Calculated properties

DFT-HSE06 predicts that the Mo_W defect (site 2 of 2) in Ir1 Rh2 W1 [Amm2, #38] (1 in 8) has a ΔE_sub of 0.18 eV.
DFT-r2SCAN gives the (110) facet of In1 La3 Mg2 [P4/mmm, #123] (13.8 Å film) a WF of 3.31 eV.
DFT-PBEsol predicts that Mo2SiGe3 [Cm] has a lowest zone-centre optic mode frequency (negative when imaginary) of 156.3 1/cm.
DFT-PBEsol predicts that the (110) surface of TaNbCo [Fmmm] (6.4 Å film) has a surface energy γ of 2.97 J/m².
HSE06+D3(BJ) gives F2 O6 P2 Ti1 [P-3, #147] a calculated largest spacing between adjacent energy levels near the Fermi level of 4.958 eV and a calculated occupied-unoccupied gap of 4.958 eV.
DFT-r2SCAN predicts that N7 Sc4 Y3 [I4mm, #107] has a unit-cell parameter a of 3.325 Å and a c of 32.66 Å.
DFT-PBEsol gives the Zr_Ti defect (site 2 of 2) in Hf1 N6 Nb1 Ti4 [P4/mmm, #123] (1 in 16) a unit-cell parameter a of 3.054 Å, a c of 12.92 Å, a mean dopant-site bond length (CN = 6) of 2.216 Å and a volumetric strain based on volume per atom of 1.035 %.
DFT-r2SCAN predicts that the (010) surface of V11Cr [Cmmm] (12.5 Å film) has a WF of 4.88 eV.
DFT-PBEsol predicts that a (110) slab of Pt1 Sc1 (about 14 Å thick, with Ni for the outermost Pt) has a WF of 3.49 eV.
r2SCAN+rVV10 gives the Tl_Y^× defect in Hg1 Mg1 Tl1 Y1 [F-43m, #216] (32-atom cell, from the pure elements) (remark: doubtful) an E_form of 2.12 eV.
DFT-r2SCAN predicts that the As_N^× defect in As1 In4 N1 P2 [Pm, #6] (32-atom cell, from the pure elements) has an E_form of -1.78 eV.
DFT-r2SCAN gives the Vac_Cd^× defect in Cd3 Mg1 O6 Zn2 [R3, #146] (24-atom cell, from the pure elements) an E_form of 5.46 eV.
optPBE-vdW predicts that the S_P defect in Ca1 Fe1 Ir1 P2 [I-4m2, #119] (1 in 10) (remark: doubtful: it includes the strain energy of another functional's geometry) has a ΔE_sub of 0.39 eV.
SCAN+rVV10 predicts that the Ge_Sb defect in Al1 In1 P1 Sb1 [Pmc2_1, #26] (1 in 8) (remark: doubtful: it includes the strain energy of another functional's geometry) has a ΔE_sub of 0.38 eV.
DFT-r2SCAN predicts that V3Al [Cmmm] has a formation energy from the elements of -0.12 eV/atom.
r2SCAN+SOC gives a neutral Ta-on-Mo antisite in Ta2MoSi2C5 [P3m1] (40-atom cell, from the pure elements) (remark: doubtful: it includes the strain energy of another functional's geometry) an E_form of -1.08 eV.